According to PBEsol, the (100) surface of ε-FeSi (P213) (no spin) has a surface formation energy of 2.73 J/m². According to r2SCAN, the (211) surface of A15 Mo3Si (Pm-3n) has a surface formation energy of 2.82 J/m². According to r2SCAN, Fe5B6(111) (Cmmm, #65) has a surface formation energy of 1.88 J/m². At the r2SCAN level, ordered In0.5Ga0.5O(110) (Ima2, #46) shows a surface formation energy of 0.50 J/m². According to r2SCAN, ordered Hf0.8Zr0.2N(10-11) (R3m, #160) has a surface formation energy of 2.18 J/m². According to r2SCAN, the (111) surface of K2AlHF4 (P4/mmm) has a surface formation energy of 0.33 J/m². According to r2SCAN+rVV10, Cd2SiS4(001) (I-4, #82) has a surface formation energy of 0.64 J/m². According to r2SCAN, the (001) surface of SiTeS (C2/m) has a surface formation energy of 0.04 J/m². At the r2SCAN+U level, CdCu2O4(105) (I4_1/amd, #141) (remark: may be polar) shows a surface formation energy of 0.90 J/m². At the r2SCAN+rVV10 level, AuCs3O(11-20) (P6_3/mmc, #194) shows a surface formation energy of 0.23 J/m². According to r2SCAN+rVV10, CCl2F2(101) (Fdd2, #43) has a surface formation energy of 0.09 J/m². According to r2SCAN, the (011) surface of La3RhPd (P21/c) has a surface formation energy of 0.73 J/m². According to r2SCAN+rVV10, Y2O2Se(001) (I4/mmm, #139) has a surface formation energy of 1.11 J/m². At the r2SCAN+U level, CoNdCaO4(100) (I4mm, #107) (spin-restricted) shows a surface formation energy of 1.48 J/m². At the r2SCAN level, Ga5CoSc3(051) (Amm2, #38) shows a surface formation energy of 1.48 J/m². According to r2SCAN, Be2IrTi(211) (Fm-3m, #225) has a surface formation energy of 2.48 J/m².